Calculated properties

* Ba₄Ga (No. 87): PET-OMAD-S (machine-learned potential) E_form -0.17 eV/atom